* an isolated pair of neutral Cr and Lu atoms, lowest electronic state found, spin-unrestricted: scalar-relativistic LDA (remark: unlike r2SCAN's) 2M_S at R = 1.5 Å 1
* an isolated pair of neutral Se and Pt atoms, lowest electronic state found, spin-unrestricted: scalar-relativistic r2SCAN 2M_S at R = 0.4 Å 0.00, 2M_S at R = 0.45 Å 0.00, 2M_S at R = 0.5 Å 0.00, 2M_S at R = 0.6 Å 0.00, 2M_S at R = 0.7 Å 0.00, 2M_S at R = 0.8 Å 0.00
* pair of neutral N and Se atoms in vacuum, lowest unrestricted SCF solution located: scalar-relativistic r2SCAN 2M_S at R = 0.4 Å 3, 2M_S at R = 0.45 Å 3, 2M_S at R = 0.5 Å 3, 2M_S at R = 0.6 Å 3, 2M_S at R = 0.7 Å 3, 2M_S at R = 0.8 Å 1
* pair of neutral Se and Hf atoms in vacuum, lowest unrestricted SCF solution located: scalar-relativistic CCSD(T) (remark: unlike r2SCAN's) 2M_S at R = 0.9 Å 0.00, 2M_S at R = 1.3 Å 2, 2M_S at R = 1.4 Å 0.00
* an isolated pair of neutral Si and Bi atoms, lowest electronic state found, spin-unrestricted: scalar-relativistic r2SCAN 2M_S at R = 1.2 Å 1, 2M_S at R = 1.3 Å 1, 2M_S at R = 1.4 Å 1, 2M_S at R = 1.5 Å 1, 2M_S at R = 1.6 Å 1, 2M_S at R = 1.8 Å 1
* pair of neutral Ne and La atoms in vacuum, lowest unrestricted SCF solution located: scalar-relativistic CCSD(T) (remark: unlike r2SCAN's) 2M_S at R = 0.5 Å 1, 2M_S at R = 2.8 Å 1, 2M_S at R = 3 Å 1
* pair of neutral Li and Br atoms in vacuum, lowest unrestricted SCF solution located: scalar-relativistic r2SCAN 2M_S at R = 0.45 Å 0.00, 2M_S at R = 0.5 Å 0.00, 2M_S at R = 0.6 Å 0.00, 2M_S at R = 0.7 Å 0.00, 2M_S at R = 0.8 Å 0.00, 2M_S at R = 0.9 Å 0.00
* pair of neutral Cr and Ag atoms in vacuum, lowest unrestricted SCF solution located: scalar-relativistic r2SCAN 2M_S at R = 1.3 Å 5, 2M_S at R = 1.4 Å 5, 2M_S at R = 1.5 Å 5, 2M_S at R = 1.6 Å 5, 2M_S at R = 1.8 Å 5, 2M_S at R = 2 Å 5
* pair of neutral Ti and W atoms in vacuum, lowest unrestricted SCF solution located: scalar-relativistic CCSD(T) (remark: unlike r2SCAN's) 2M_S at R = 1.5 Å 0.00
* an isolated pair of neutral Na and Te atoms, lowest electronic state found, spin-unrestricted: scalar-relativistic MP2 (remark: unlike r2SCAN's) 2M_S at R = 0.3 Å 1
* an isolated pair of neutral Fe and La atoms, lowest electronic state found, spin-unrestricted: scalar-relativistic MP2 (remark: less sure, as one determinant describes the pair poorly; unlike r2SCAN's) 2M_S at R = 1.8 Å 3, 2M_S at R = 2 Å 3
* pair of neutral Ga and Xe atoms in vacuum, lowest unrestricted SCF solution located: scalar-relativistic CCSD(T) (remark: unlike r2SCAN's) 2M_S at R = 0.7 Å 1
* pair of neutral H and Cs atoms in vacuum, lowest unrestricted SCF solution located: scalar-relativistic r2SCAN 2M_S at R = 0.2 Å 2, 2M_S at R = 0.3 Å 2, 2M_S at R = 0.35 Å 2, 2M_S at R = 0.4 Å 2, 2M_S at R = 0.6 Å 0.00, 2M_S at R = 0.7 Å 0.00
* pair of neutral Sc and Rb atoms in vacuum, lowest unrestricted SCF solution located: scalar-relativistic ωB97M-V (remark: unlike r2SCAN's) 2M_S at R = 0.9 Å 2, 2M_S at R = 1.1 Å 4, 2M_S at R = 1.2 Å 2
* pair of neutral Ru and Ir atoms in vacuum, lowest unrestricted SCF solution located: scalar-relativistic CCSD(T) (remark: unlike r2SCAN's) 2M_S at R = 1 Å 5
* pair of neutral Sc and Cu atoms in vacuum, lowest unrestricted SCF solution located: scalar-relativistic ωB97M-V (remark: unlike r2SCAN's) 2M_S at R = 0.25 Å 0.00